Simulation summary

Within HSE06 ΔSCF on r2SCAN+rVV10 geometries, a Cl atom (in ClH2HfO2; bonded to Hf; accepting an H bond from O) of the adsorbed product of the step O-HfCl2(OH)* + H2O → O-HfCl(OH)2* + HCl (earlier: HfCl4 binds at O-H and loses Cl as HCl, then H2O replaces the grafted group's Cl with OH, releasing HCl) on α-cristobalite SiO<sub>2</sub>(101) surface with 4.9 single silanol groups per nm² (adsorbed at an areal density of 0.61/nm²) (remark: not checked against measurements; the product may have lower forms) is found to have a Cl 2p3/2 CLS vs. Hf-bonded Cl in gas-phase HfCl<sub>4</sub> of -1.20 eV. Within r2SCAN ΔSCF on r2SCAN+rVV10 geometries, a Cl atom (bonded to H, and to Ru of the surface) of intact adsorbed HCl on bare Ru(0001) (coverage 0.99 per nm²) (remark: not checked against measurements; at best metastable, as a reacted form is lower) is found to have a Cl 2p3/2 BE shift (after adding the work function of the surface without adsorbates, reference: Cl attached to H in HCl vapor) of -1.86 eV, a Cl 2p3/2 initial-state shift vs. H-bound Cl in HCl(g), adsorbate-free surface work function added of 1.87 eV and a final-state contribution to the Cl 2p3/2 core-level shift relative to Cl bonded to H in gas-phase HCl, with the work function of the adsorbate-free surface added of -3.73 eV. A Cl atom (in BCl2; bonded to B) of reacted BCl3 (split into BCl2 (on O and Zn) and Cl (on Ga)) on bare amorphous InGaZnO<sub>4</sub> substrate (adsorbed at an areal density of 0.86/nm²) was studied in HSE06 ΔSCF on r2SCAN+rVV10 geometries (remark: not checked against measurements; one small patch, and a learned potential made the glass; other products may be lower), where its Cl 2p3/2 CLS vs. B-bonded Cl in gas-phase BCl<sub>3</sub> equals -0.93 eV. Within RPBE ΔSCF on r2SCAN+rVV10 geometries, a Cl atom (bonded to 3 Cu of the surface; one of 2 alike) of reacted SOCl2 (split into OS (on Cu) and 2 × Cl (on Cu)) on clean Cu(111) (adsorbed at an areal density of 1.14/nm²) (remark: not checked against measurements; other products may be lower) is found to have a Cl 2p3/2 BE shift (after adding the work function of the surface without adsorbates, reference: Cl attached to S in SOCl<sub>2</sub> vapor) of -3.39 eV. Within PBEsol ΔSCF on r2SCAN+rVV10 geometries, a Cl atom (bonded to 3 W of the surface) of the adsorbed product of the step SiH2Cl2 → SiH2Cl* + Cl* on clean W(110) (adsorbed at an areal density of 0.88/nm²) (remark: not checked against measurements; the product may have lower forms) is found to have a Cl 2p3/2 BE shift (after adding the work function of the surface without adsorbates, reference: Cl attached to Si in SiH<sub>2</sub>Cl<sub>2</sub> vapor) of -1.85 eV. A Cl atom (bonded to Ti, and to 3 Mo of the surface) of intact adsorbed TiCl4 on Mo(110)-(2×1) with 0.5 ML of O in threefold hollow sites (adsorbed at an areal density of 0.89/nm²) was studied in PBEsol ΔSCF on r2SCAN+rVV10 geometries (remark: not checked against measurements; partly dissociated, with a bond stretched by over 18%; at best metastable, as a reacted form is lower), where its Cl 2p3/2 BE shift (after adding the work function of the surface without adsorbates, reference: Cl attached to Ti in TiCl<sub>4</sub> vapor) equals -1.75 eV. Within r2SCAN ΔSCF on r2SCAN+rVV10 geometries, a Cl atom (in Cl3Hf; bonded to Hf; one of 3 alike) of the adsorbed product of the step Si-H* + HfCl4 → Si-HfCl3* + HCl on silicon (100) surface in the 2×1 reconstruction with one hydrogen atom bonded to each dimer atom (adsorbed at an areal density of 0.85/nm²) (remark: not checked against measurements; the product may have lower forms; less sure, as electrons probably drifted into a level that the hole pulls down) is found to have a Cl 2p3/2 CLS vs. Hf-bonded Cl in gas-phase HfCl<sub>4</sub> of -1.71 eV and a final-state term of ΔBE(Cl 2p3/2) vs. gas-phase HfCl<sub>4</sub> (reference Cl bonded to Hf) of -1.56 eV. A Cl atom (in BCl; bonded to B) of the adsorbed product of the step O-H* + O-BCl2* → (O)2BCl* + HCl (earlier: BCl3 binds at O-H and loses Cl as HCl) on α-Al<sub>2</sub>O<sub>3</sub> (0001) (hydroxylated, bridging OH: 15.3 nm⁻²) (adsorbed at an areal density of 0.73/nm²) was studied in r2SCAN ΔSCF on r2SCAN+rVV10 geometries (remark: not checked against measurements; the product may have lower forms), where its Cl 2p3/2 CLS vs. B-bonded Cl in gas-phase BCl<sub>3</sub> equals -2.82 eV, its initial-state component of the Cl 2p3/2 binding energy shift with respect to Cl bound to B in gaseous BCl<sub>3</sub> equals -1.93 eV and its final-state term of ΔBE(Cl 2p3/2) vs. gas-phase BCl<sub>3</sub> (reference Cl bonded to B) equals -0.89 eV. Within r2SCAN ΔSCF on r2SCAN+rVV10 geometries, a Cl atom (in Cl4Ta; bonded to Ta, and to Hf of the surface) of the adsorbed product of the step O-H* + TaCl5 → O-TaCl4* + HCl on hydroxylated monoclinic HfO2(001), with 7.6 bridging OH per nm² (coverage 0.95 per nm²) (remark: not checked against measurements; the product may have lower forms) is found to have a shift in chlorine 2p3/2 binding energy from the average for nonequivalent chlorine atoms bonded to tantalum in TaCl<sub>5</sub> vapor of -2.08 eV, an initial-state part of the Cl 2p3/2 shift (relative to Cl bonded to Ta in gaseous TaCl5, the mean over its unlike such atoms) of -1.04 eV and a final-state (screening) part of the Cl 2p3/2 shift (relative to Cl bonded to Ta in gaseous TaCl5, the mean over its unlike such atoms) of -1.04 eV. A Cl atom (in Cl3Hf; bonded to Hf) of the adsorbed product of the step N-H* + HfCl4 → N-HfCl3* + HCl on β-Si3N4(10-10) with 4.5 NH2 and 4.5 NH per nm² (coverage 0.76 per nm²) was studied in HSE06 ΔSCF on r2SCAN+rVV10 geometries (remark: not checked against measurements; the product may have lower forms), where its Cl 2p3/2 CLS vs. Hf-bonded Cl in gas-phase HfCl<sub>4</sub> equals -2.35 eV. A Cl atom (in Cl2Si; bonded to Si; one of 2 alike) of reacted SiHCl3 (split into Cl2Si (on Co and Si), H (on Si) and Cl (on Co and Si)) on adsorbate-free CoSi<sub>2</sub>(111) cut to expose an intact Si-Co-Si sandwich layer (adsorbed at an areal density of 0.91/nm²) was studied in r2SCAN ΔSCF on r2SCAN+rVV10 geometries (remark: not checked against measurements; other products may be lower), where its Cl 2p3/2 BE shift (after adding the work function of the surface without adsorbates, reference: Cl attached to Si in SiHCl<sub>3</sub> vapor) equals -2.16 eV, its Cl 2p3/2 initial-state shift vs. Si-bound Cl in SiHCl<sub>3</sub>(g), adsorbate-free surface work function added equals 0.21 eV and its final-state contribution to the Cl 2p3/2 core-level shift relative to Cl bonded to Si in gas-phase SiHCl<sub>3</sub>, with the work function of the adsorbate-free surface added equals -2.37 eV. A Cl atom (bonded to 3 Rh of the surface) of reacted AlCl3 (split into AlCl2 (on Rh) and Cl (on Rh)) on clean Rh(111) (adsorbed at an areal density of 1.01/nm²) was studied in PBEsol ΔSCF on r2SCAN+rVV10 geometries (remark: not checked against measurements; other products may be lower), where its Cl 2p3/2 BE shift (after adding the work function of the surface without adsorbates, reference: Cl attached to Al in AlCl<sub>3</sub> vapor) equals -2.28 eV. Within PBEsol ΔSCF on r2SCAN+rVV10 geometries, a Cl atom (bonded to Hf; one of 4 alike) of intact adsorbed HfCl4 on AlN(10-10), with one F on each top Al and one H on each top N (adsorbed at an areal density of 1.08/nm²) (remark: not checked against measurements) is found to have a Cl 2p3/2 CLS vs. Hf-bonded Cl in gas-phase HfCl<sub>4</sub> of -1.70 eV. Within PBEsol ΔSCF on r2SCAN+rVV10 geometries, a Cl atom (bonded to Ti of the surface) of reacted SiHCl3 (split into Cl2HSi (on Ti) and Cl (on Ti)) on bare TiN(100) surface (adsorbed at an areal density of 0.86/nm²) (remark: not checked against measurements; other products may be lower) is found to have a Cl 2p3/2 BE shift (after adding the work function of the surface without adsorbates, reference: Cl attached to Si in SiHCl<sub>3</sub> vapor) of -5.69 eV. Within r2SCAN ΔSCF on r2SCAN+rVV10 geometries, a Cl atom (bonded to Hf; one of 2 alike) of intact adsorbed HfCl4 on Ir(111) with a quarter monolayer of O adsorbed at fcc hollows in a (2×2) pattern (adsorbed at an areal density of 0.98/nm²) (remark: not checked against measurements) is found to have a Cl 2p3/2 BE shift (after adding the work function of the surface without adsorbates, reference: Cl attached to Hf in HfCl<sub>4</sub> vapor) of -2.46 eV, a Cl 2p3/2 initial-state shift vs. Hf-bound Cl in HfCl<sub>4</sub>(g), adsorbate-free surface work function added of -0.48 eV and a final-state contribution to the Cl 2p3/2 core-level shift relative to Cl bonded to Hf in gas-phase HfCl<sub>4</sub>, with the work function of the adsorbate-free surface added of -1.98 eV. Within r2SCAN ΔSCF on r2SCAN+rVV10 geometries, a Cl atom (bonded to Si of the surface) of reacted BCl3 (split into BCl2 (on Ni and Si) and Cl (on Si)) on bare NiSi(010), in the setting Pnma, whose b is the shortest axis (coverage 0.89 per nm²) (remark: not checked against measurements; the thin slab distorts; the surface is metastable, as it has a lower form; other products may be lower) is found to have a Cl 2p3/2 BE shift (after adding the work function of the surface without adsorbates, reference: Cl attached to B in BCl<sub>3</sub> vapor) of -3.71 eV, a Cl 2p3/2 initial-state shift vs. B-bound Cl in BCl<sub>3</sub>(g), adsorbate-free surface work function added of -0.79 eV and a final-state contribution to the Cl 2p3/2 core-level shift relative to Cl bonded to B in gas-phase BCl<sub>3</sub>, with the work function of the adsorbate-free surface added of -2.92 eV. Within r2SCAN ΔSCF on r2SCAN+rVV10 geometries, a Cl atom (bonded to Zr, and to Ru of the surface; one of 4 alike) of intact adsorbed ZrCl4 on bare RuAl(110) surface (adsorbed at an areal density of 1.00/nm²) (remark: not checked against measurements) is found to have a Cl 2p3/2 BE shift (after adding the work function of the surface without adsorbates, reference: Cl attached to Zr in ZrCl<sub>4</sub> vapor) of -2.75 eV, a Cl 2p3/2 initial-state shift vs. Zr-bound Cl in ZrCl<sub>4</sub>(g), adsorbate-free surface work function added of -0.31 eV and a final-state contribution to the Cl 2p3/2 core-level shift relative to Cl bonded to Zr in gas-phase ZrCl<sub>4</sub>, with the work function of the adsorbate-free surface added of -2.44 eV. Within PBEsol ΔSCF on r2SCAN+rVV10 geometries, a Cl atom (bonded to Hf; one of 2 alike) of intact adsorbed HfCl4 on bare Al(111) (coverage 0.91 per nm²) (remark: not checked against measurements) is found to have a Cl 2p3/2 BE shift (after adding the work function of the surface without adsorbates, reference: Cl attached to Hf in HfCl<sub>4</sub> vapor) of -3.41 eV. A Cl atom (bonded to 2 Ti of the surface) of the adsorbed product of the step MoO2Cl* → MoO2* + Cl* (earlier: MoO2Cl2 dissociates at its bond to Cl) on clean anatase TiO<sub>2</sub>(101) surface (adsorbed at an areal density of 0.86/nm²) was studied in PBEsol ΔSCF on r2SCAN+rVV10 geometries (remark: not checked against measurements; the product may have lower forms), where its Cl 2p3/2 CLS vs. Mo-bonded Cl in gas-phase MoO<sub>2</sub>Cl<sub>2</sub> equals -2.66 eV. A Cl atom (in Cl2Si; bonded to Si; one of 2 alike) of reacted SiCl2 (inserted into a surface Ge-Si bond) on Si0.5Ge0.5(100)-(2×1), with one H on each dimer atom (coverage 0.82 per nm²) was studied in r2SCAN ΔSCF on r2SCAN+rVV10 geometries (remark: not checked against measurements; one random arrangement of the alloy; other products may be lower), where its Cl 2p3/2 CLS vs. Si-bonded Cl in gas-phase SiCl<sub>2</sub> equals -2.04 eV, its initial-state component of the Cl 2p3/2 binding energy shift with respect to Cl bound to Si in gaseous SiCl<sub>2</sub> equals -0.26 eV and its final-state term of ΔBE(Cl 2p3/2) vs. gas-phase SiCl<sub>2</sub> (reference Cl bonded to Si) equals -1.78 eV. A Cl atom (in Cl2MoO2; bonded to Mo) of reacted MoO2Cl2 (split into ClMoO2 (on Ga and N) and Cl (on Ga)) on bare GaN(10-10) surface (adsorbed at an areal density of 1.01/nm²) was studied in PBEsol ΔSCF on r2SCAN+rVV10 geometries (remark: not checked against measurements; other products may be lower; less sure, as electrons probably drifted into a level that the hole pulls down), where its Cl 2p3/2 CLS vs. Mo-bonded Cl in gas-phase MoO<sub>2</sub>Cl<sub>2</sub> equals -2.45 eV. A Cl atom (in BCl; bonded to B) of reacted BCl3 (split into BCl (on O) and 2 × Cl (on Zn)) on hydroxylated wurtzite ZnO(0001) (5.6 bridging OH/nm²) (adsorbed at an areal density of 0.92/nm²) was studied in HSE06 ΔSCF on r2SCAN+rVV10 geometries (remark: not checked against measurements; the slab has an unscreened polarization field; other products may be lower), where its Cl 2p3/2 CLS vs. B-bonded Cl in gas-phase BCl<sub>3</sub> equals -3.86 eV.